{"formula": "SnPb2O6", "sg": "C2/m, No. 12", "xc": "N12", "ΔHf [eV/atom]": -1.07}
{"formula": "TiTaCo2Ge2", "sg": "P4mm, No. 99", "xc": "MS-B86bl", "mean atomic volume [Å³/atom]": 13.8}
{"formula": "ScAl2N3", "sg": "I-4m2", "xc": "WC", "C33 [GPa]": 240.8, "C44 [GPa]": 78.39, "νH": 0.330, "isotropic aggregate VP [km s⁻¹]": 8.965, "S-wave velocity of the polycrystalline material [km s⁻¹]": 4.518, "Debye temperature from elastic wave velocities [K]": 663.6}
{"formula": "ZnIn6SiN8", "sg": "P-42m", "xc": "GFN1-xTB (tight binding)", "lowest zone-center optical phonon frequency (negative if imaginary) [cm⁻¹]": 61.57}
{"formula": "MgCdZn2S4", "sg": "Amm2, No. 38", "xc": "HSE06 hybrid DFT", "calculated lowest direct bandgap [eV]": 3.036}
{"formula": "Pt4SeS3", "sg": "I-42m", "xc": "DFT (PBEsol)", "bulk modulus K [GPa]": 140}
{"formula": "TiZr4Zn3", "sg": "P4/mmm, No. 123", "xc": "DFT-LDA", "calculated bandgap [eV]": 0.00}
{"formula": "Ga4Se3S5", "sg": "P1, No. 1", "xc": "DFT (PBEsol)", "calculated bandgap [eV]": 0.92}
{"formula": "ZnIn2Se4", "sg": "P-42m, No. 111", "case": "+2% biaxial strain in (001), no Poisson relaxation", "xc": "DFT (PBEsol)", "E_strain [meV per atom]": 5.349, "mean in-plane stress σ∥ (positive = tensile) [GPa]": 1.548}
{"formula": "Ti3Pt4", "sg": "I4/mmm, No. 139", "xc": "r2SCAN-L", "N(E) within ~0.2 eV of EF [states/eV per atom]": 0.782}
{"formula": "VCu", "sg": "Pm-3m, No. 221", "xc": "r2SCAN meta-GGA", "remark": "without LO-TO splitting", "highest optical phonon frequency at Γ [cm⁻¹]": 201}
{"formula": "Sr3Sc2O6", "sg": "I4/mmm, No. 139", "xc": "r2SCAN meta-GGA", "calculated bandgap [eV]": 2.99}
{"formula": "AlInN2", "sg": "P-4m2", "case": "+3% uniaxial strain along [100]", "xc": "r2SCAN+D3(BJ)", "remark": "without LO-TO splitting", "highest optical phonon frequency at Γ [cm⁻¹]": 635}
{"formula": "Ca2SeH2", "sg": "I4/mmm", "xc": "r2SCAN meta-GGA", "ε(0)": 14.0}
{"formula": "PbCO2Cl", "sg": "C2/m, No. 12", "case": "biaxially strained by +1% in the (010) plane", "xc": "r2SCAN meta-GGA", "remark": "without LO-TO splitting", "highest optical phonon frequency at Γ [cm⁻¹]": 1651}
{"formula": "FrLiS", "sg": "Cmcm, No. 63", "xc": "PET-MAD-S 1.6+D3(BJ) (machine-learned potential)", "mean atomic volume [Å³/atom]": 34.9}
{"formula": "RhP", "sg": "P63/mmc, No. 194", "xc": "r2SCAN+SOC", "N(E) within ~0.2 eV of EF [states/eV per atom]": 0.566, "⟨vF⟩ [10⁵ m/s]": 5.811}
{"formula": "AgZn2AlSe4", "sg": "I-42m, No. 121", "xc": "PET-OMAD-S (machine-learned potential)", "remark": "without LO-TO splitting", "highest optical phonon frequency at Γ [cm⁻¹]": 354}
{"formula": "CuSiO3", "sg": "Pmma", "case": "+3% uniaxial strain along [010]", "xc": "r2SCAN+D3(BJ)", "remark": "not the ground state", "max. atomic spin moment ms [μ_B]": 0.723, "E_strain [meV per atom]": 11.07, "uniaxial stress σ (positive in tension) [GPa]": 10.51}
{"formula": "In2Al3Sb4As", "sg": "R3m", "xc": "r2SCAN meta-GGA", "ΔHf [eV/atom]": -0.28}
{"formula": "BaSrAu4O4", "sg": "I-4m2, No. 119", "xc": "DFT-LDA", "ΔHf [eV/atom]": -1.23}
{"formula": "Cd2Ni3Si", "sg": "R-3m, No. 166", "xc": "HSE06 hybrid DFT", "lowest zone-center optical phonon frequency (negative if imaginary) [cm⁻¹]": 110.9}
{"formula": "MoCu2Ni", "sg": "P4/mmm, No. 123", "xc": "HSE06 hybrid DFT", "remark": "doubtful: a missing or small moment may come from starting with too little spin, or none", "lowest zone-center optical phonon frequency (negative if imaginary) [cm⁻¹]": 87.57}
{"formula": "SrMn2Sb2", "sg": "P-3m1", "case": "+2% biaxial strain in the (0001) plane", "xc": "HISS", "remark": "not the ground state; doubtful: it relaxed to a cell whose proportions differ from the given one's by over 8%", "max. atomic spin moment ms [μ_B]": 4.764, "E_strain [meV per atom]": 7.296, "mean in-plane stress σ∥ (positive = tensile) [GPa]": 1.886}